1. Lu$_{2}$CuAl (space group P4/mmm): GGA-PBEsol total magnetic moment per atom 0.00 μ_B/atom
2. ThCu$_{2}$In (space group Fm$\bar{3}$m): r²SCAN modulus of rigidity (G) 33 GPa, Young's modulus of elasticity 89 GPa
3. NaFe$_{10}$Co$_{12}$Bi$_{2}$ (space group Pmma): r²SCAN theoretical density 8.22 g/cm3, decomposition energy ΔE$_{d}$ (compound minus competing phases) 47 meV/atom, energy of cohesion 4.52 eV atom⁻¹, electronic density of states at the Fermi level N(E$_{F}$) 0.30 per eV per atom
4. Th$_{5}$Ge$_{3}$ (space group P6$_{3}$/mcm): r²SCAN theoretical density 10.29 g/cm3, decomposition energy ΔE$_{d}$ (compound minus competing phases) 58 meV/atom, energy of cohesion 5.82 eV atom⁻¹, electronic density of states at the Fermi level N(E$_{F}$) 0.56 per eV per atom
5. BaTiN2 (space group P4/nmm): r²SCAN theoretical density 5.54 g/cm3, energy of cohesion 5.59 eV atom⁻¹
6. Al$_{3}$O$_{3}$(PO$_{4}$) (space group R3m): r²SCAN modulus of rigidity (G) 96 GPa
7. LiCu$_{3}$Ti$_{2}$O$_{6}$ (space group C2/m): vdW-DF-cx volume per atom 11.0 Å³ per atom
8. LaPd5Cu2 (space group I4/mmm): r²SCAN volume per atom 15.9 Å³ per atom
9. Ta$_{2}$CN (space group P6$_{3}$/mmc): r²SCAN formation energy per atom -0.91 eV atom⁻¹
10. Pr$_{2}$Ru$_{3}$Ge$_{5}$ (space group P4/mnc): GGA-PBEsol modulus of rigidity (G) 74 GPa, Young's modulus of elasticity 190 GPa
11. Ta$_{2}$VIr$_{2}$PtAl$_{2}$Sb (space group I$\bar{4}$m2): r²SCAN total magnetic moment per atom 0.00 μ_B/atom
12. CdZr$_{4}$N$_{3}$ (space group P6$_{3}$/mmc): r²SCAN modulus of rigidity (G) 91 GPa, Young's modulus of elasticity 233 GPa
13. HfSnO3 (space group R-3): r²SCAN theoretical density 6.36 g/cm3, decomposition energy ΔE$_{d}$ (compound minus competing phases) 119 meV/atom, energy of cohesion 6.35 eV atom⁻¹
14. InTeI (space group P2$_{1}$/c): HSE calculated direct gap E$_{g}$^dir 2.41 eV
15. Ca$_{6}$Sc$_{15}$Th$_{2}$HfO$_{32}$ (space group Pm): r²SCAN formation energy per atom -3.60 eV atom⁻¹
16. Ta$_{2}$V$_{4}$O$_{9}$ (space group P$\bar{3}$c1), (10$\bar{1}$2) face: RPBE ΔE_H (RPBE) -0.89 eV
17. MgHg3Se4 (space group P-43m): r2SCAN+rVV10 theoretical density 6.93 g/cm3, decomposition energy ΔE$_{d}$ (compound minus competing phases) 37 meV/atom, energy of cohesion 2.38 eV atom⁻¹
18. LaCuO$_{3}$ (space group Pm$\bar{3}$m): r2SCAN+U+rVV10 theoretical density 7.39 g/cm3, decomposition energy ΔE$_{d}$ (compound minus competing phases) 20 meV/atom
19. Mg$_{5}$PtV$_{12}$O$_{36}$ (space group C2/m): r²SCAN formation energy per atom -2.54 eV atom⁻¹
20. cubic LaAlO3 (space group Pm-3m): r2SCAN+rVV10 total magnetic moment per atom 0.00 μ_B/atom
21. LaNiIr (space group Imma): r²SCAN charge-current spin polarization P$_{j}$ (majority spin positive) 0.00 %, lowest plasma frequency ω$_{p}$ along any direction 3.02 eV, intraband plasma frequency maximised over crystal directions 3.68 eV, resistivity × mean free path (ρλ) 14.9 10⁻¹⁶ Ω m², ρλ along the best axis 13.3 10⁻¹⁶ Ω m², product of bulk resistivity and mean free path along the least favourable axis 19.1 10⁻¹⁶ Ω m²
22. GdAl$_{22}$O$_{34}$ (space group P$\bar{1}$): r²SCAN modulus of rigidity (G) 74 GPa, Young's modulus of elasticity 193 GPa
23. Mg$_{14}$CdZnO$_{16}$ (space group P4/mmm): r²SCAN ionisation energy of a hydrogen-like donor 47.45 meV, a$_{B}$* of a hydrogen-like donor 12.8 Å, static relative permittivity ε$_{r}$ screening a point charge 11.7
24. ScHf8Mo4Sn3B20 (space group P-3m1): r²SCAN formation energy per atom -0.81 eV atom⁻¹
25. MnWO4 (space group P2/c): HSE calculated direct gap E$_{g}$^dir 3.63 eV, theoretical density 7.23 g/cm3, decomposition energy ΔE$_{d}$ (compound minus competing phases) -82 meV/atom; vs observed: density = 7 g/cm³ (huebnerite)
26. Ag$_{4}$PbMg$_{2}$SnS$_{8}$ (space group P$\bar{4}$), neutral missing Ag atom (v$_\text{Ag}$): r2SCAN+rVV10 net magnetic moment of the vacancy supercell relative to the pristine supercell 0.00 μB
27. BaSrAlTaO$_{6}$ (space group F$\bar{4}$3m), (1 0 0) face: r²SCAN specific surface energy 1.33 J m⁻²
28. FrNb$_{3}$O$_{6}$ (space group R$\bar{3}$), (0001) face: r2SCAN+rVV10 VBM depth below vacuum 2.18 eV
29. BiIF2 (space group P-3m1): r2SCAN+rVV10 bulk modulus K 60 GPa
30. RbCu$_{2}$TaSe$_{4}$ (space group I$\bar{4}$m2): r2SCAN+rVV10 modulus of rigidity (G) 11 GPa, Young's modulus of elasticity 27 GPa
31. CsNdSe$_{2}$ (space group R$\bar{3}$m): r2SCAN+rVV10 volume per atom 34.2 Å³ per atom
32. Mn$_{5}$Ga$_{12}$ (space group Amm2): r²SCAN theoretical density 6.68 g/cm3, decomposition energy ΔE$_{d}$ (compound minus competing phases) 104 meV/atom, energy of cohesion 3.02 eV atom⁻¹, electronic density of states at the Fermi level N(E$_{F}$) 0.31 per eV per atom